DFT results

Task: estimate the r2SCAN + SOC result for electrons in BaSr₅S₆ (space group C2/m).
Answer: Seebeck coefficient at 300 K and a carrier concentration of 1e+18 cm⁻³ -499 μV/K, Seebeck coefficient at 300 K and a carrier concentration of 1e+19 cm⁻³ -303 μV/K, Seebeck coefficient at 300 K and a carrier concentration of 1e+20 cm⁻³ -127 μV/K and Seebeck coefficient at 300 K and a carrier concentration of 1e+21 cm⁻³ -30 μV/K

Task: estimate the HSE06 + SOC result for holes in BaLaAuTe₂Se (space group Cmcm).
Answer: Seebeck coefficient at 300 K and a carrier concentration of 1e+18 cm⁻³ 384 μV/K, Seebeck coefficient at 300 K and a carrier concentration of 1e+19 cm⁻³ 201 μV/K, Seebeck coefficient at 300 K and a carrier concentration of 1e+20 cm⁻³ 89 μV/K and Seebeck coefficient at 300 K and a carrier concentration of 1e+21 cm⁻³ 28 μV/K

Q: What does r2SCAN + SOC give for electrons in La₂Ti₂O₇ (lanthanum dititanate) (space group C2/m)?
A: The Seebeck coefficient at 300 K and a carrier concentration of 1e+18 cm⁻³ is -739 μV/K, the Seebeck coefficient at 300 K and a carrier concentration of 1e+19 cm⁻³ is -540 μV/K, the Seebeck coefficient at 300 K and a carrier concentration of 1e+20 cm⁻³ is -343 μV/K and the Seebeck coefficient at 300 K and a carrier concentration of 1e+21 cm⁻³ is -155 μV/K.

Task: estimate the r2SCAN + SOC result for holes in NaInSe₂ (space group R3̄m).
Answer: Seebeck coefficient at 300 K and a carrier concentration of 1e+18 cm⁻³ 674 μV/K, Seebeck coefficient at 300 K and a carrier concentration of 1e+19 cm⁻³ 476 μV/K, Seebeck coefficient at 300 K and a carrier concentration of 1e+20 cm⁻³ 283 μV/K and Seebeck coefficient at 300 K and a carrier concentration of 1e+21 cm⁻³ 102 μV/K

Task: estimate the r2SCAN + SOC result for electrons in BaPdO3 (space group P63mc).
Answer: Seebeck coefficient at 300 K and a carrier concentration of 1e+18 cm⁻³ -739 μV/K, Seebeck coefficient at 300 K and a carrier concentration of 1e+19 cm⁻³ -541 μV/K, Seebeck coefficient at 300 K and a carrier concentration of 1e+20 cm⁻³ -344 μV/K and Seebeck coefficient at 300 K and a carrier concentration of 1e+21 cm⁻³ -154 μV/K

Task: estimate the r2SCAN + SOC result for holes in SrBiO₃ (space group R3) (remark: The holes are so heavy that they may hop rather than move in bands, which the calculation assumes).
Answer: Seebeck coefficient at 300 K and a carrier concentration of 1e+18 cm⁻³ 841 μV/K, Seebeck coefficient at 300 K and a carrier concentration of 1e+19 cm⁻³ 643 μV/K, Seebeck coefficient at 300 K and a carrier concentration of 1e+20 cm⁻³ 444 μV/K and Seebeck coefficient at 300 K and a carrier concentration of 1e+21 cm⁻³ 242 μV/K

Q: What does HSE06 + SOC give for holes in CaCuScTe₂Se (space group Cmcm)?
A: The Seebeck coefficient at 300 K and a carrier concentration of 1e+18 cm⁻³ is 368 μV/K, the Seebeck coefficient at 300 K and a carrier concentration of 1e+19 cm⁻³ is 191 μV/K, the Seebeck coefficient at 300 K and a carrier concentration of 1e+20 cm⁻³ is 90 μV/K and the Seebeck coefficient at 300 K and a carrier concentration of 1e+21 cm⁻³ is 26 μV/K.

Q: What does HSE06 + SOC give for electrons in chalcopyrite copper gallium telluride?
A: The Seebeck coefficient at 300 K and a carrier concentration of 1e+18 cm⁻³ is -308 μV/K, the Seebeck coefficient at 300 K and a carrier concentration of 1e+19 cm⁻³ is -182 μV/K, the Seebeck coefficient at 300 K and a carrier concentration of 1e+20 cm⁻³ is -94 μV/K and the Seebeck coefficient at 300 K and a carrier concentration of 1e+21 cm⁻³ is -44 μV/K.

Q: What does HSE06 + SOC give for electrons in Ag2HgSiSeS3 (space group Cm)?
A: The Seebeck coefficient at 300 K and a carrier concentration of 1e+18 cm⁻³ is -289 μV/K, the Seebeck coefficient at 300 K and a carrier concentration of 1e+19 cm⁻³ is -118 μV/K and the Seebeck coefficient at 300 K and a carrier concentration of 1e+20 cm⁻³ is -33 μV/K.

Task: estimate the r2SCAN + SOC result for holes in CuPtGaO₄ (space group Imma) (remark: The undoped crystal's own electrons and holes change the coefficient by 10 μV/K or more up to 10¹⁹ per cm³ at 600 K and up to 10²⁰ at 900 K, and the second set's often at heavier doping and lower temperature too. Those values, of which some even have their sign reversed, hang on the gap, and on giving electrons and holes the same relaxation time. r2SCAN usually makes a gap too narrow. HSE06 gives these bands a gap of 1.43 eV; The holes are so heavy that they may hop rather than move in bands, which the calculation assumes).
Answer: Seebeck coefficient at 300 K and a carrier concentration of 1e+18 cm⁻³ 728 μV/K, Seebeck coefficient at 300 K and a carrier concentration of 1e+19 cm⁻³ 531 μV/K, Seebeck coefficient at 300 K and a carrier concentration of 1e+20 cm⁻³ 336 μV/K and Seebeck coefficient at 300 K and a carrier concentration of 1e+21 cm⁻³ 168 μV/K

Q: What does r2SCAN + SOC give for holes in Sr3WO6 (space group P21/c) (remark: The holes are so heavy that they may hop rather than move in bands, which the calculation assumes)?
A: The Seebeck coefficient at 300 K and a carrier concentration of 1e+18 cm⁻³ is 774 μV/K, the Seebeck coefficient at 300 K and a carrier concentration of 1e+19 cm⁻³ is 576 μV/K, the Seebeck coefficient at 300 K and a carrier concentration of 1e+20 cm⁻³ is 377 μV/K and the Seebeck coefficient at 300 K and a carrier concentration of 1e+21 cm⁻³ is 178 μV/K.

Task: estimate the r2SCAN + SOC result for holes in ZrP2O7 (space group Pa-3) (remark: The holes are so heavy that they may hop rather than move in bands, which the calculation assumes).
Answer: Seebeck coefficient at 300 K and a carrier concentration of 1e+18 cm⁻³ 780 μV/K, Seebeck coefficient at 300 K and a carrier concentration of 1e+19 cm⁻³ 581 μV/K, Seebeck coefficient at 300 K and a carrier concentration of 1e+20 cm⁻³ 382 μV/K and Seebeck coefficient at 300 K and a carrier concentration of 1e+21 cm⁻³ 180 μV/K

Q: What does r2SCAN + SOC give for electrons in CuGaSiSe₄ (space group I4̄)?
A: The Seebeck coefficient at 300 K and a carrier concentration of 1e+18 cm⁻³ is -319 μV/K, the Seebeck coefficient at 300 K and a carrier concentration of 1e+19 cm⁻³ is -147 μV/K, the Seebeck coefficient at 300 K and a carrier concentration of 1e+20 cm⁻³ is -79 μV/K and the Seebeck coefficient at 300 K and a carrier concentration of 1e+21 cm⁻³ is -37 μV/K.

Task: estimate the HSE06 + SOC result for holes in NaBeAs (space group P6₃/mmc).
Answer: Seebeck coefficient at 300 K and a carrier concentration of 1e+18 cm⁻³ 450 μV/K, Seebeck coefficient at 300 K and a carrier concentration of 1e+19 cm⁻³ 258 μV/K, Seebeck coefficient at 300 K and a carrier concentration of 1e+20 cm⁻³ 109 μV/K and Seebeck coefficient at 300 K and a carrier concentration of 1e+21 cm⁻³ 45 μV/K

Q: What does r2SCAN + SOC give for holes in Ti2Sn3O10 (space group Cmm2)?
A: The Seebeck coefficient at 300 K and a carrier concentration of 1e+18 cm⁻³ is 567 μV/K, the Seebeck coefficient at 300 K and a carrier concentration of 1e+19 cm⁻³ is 369 μV/K, the Seebeck coefficient at 300 K and a carrier concentration of 1e+20 cm⁻³ is 178 μV/K and the Seebeck coefficient at 300 K and a carrier concentration of 1e+21 cm⁻³ is 50 μV/K.

Q: What does r2SCAN + SOC give for electrons in open-framework silicon (Si24) (remark: The undoped crystal's own electrons and holes change the coefficient by 10 μV/K or more up to 10¹⁹ per cm³ at 900 K, and the second set's often at heavier doping and lower temperature too. Those values hang on the gap, and on giving electrons and holes the same relaxation time. r2SCAN usually makes a gap too narrow. HSE06 gives these bands a gap of 1.03 eV)?
A: The Seebeck coefficient at 300 K and a carrier concentration of 1e+18 cm⁻³ is -525 μV/K, the Seebeck coefficient at 300 K and a carrier concentration of 1e+19 cm⁻³ is -327 μV/K, the Seebeck coefficient at 300 K and a carrier concentration of 1e+20 cm⁻³ is -136 μV/K and the Seebeck coefficient at 300 K and a carrier concentration of 1e+21 cm⁻³ is -35 μV/K.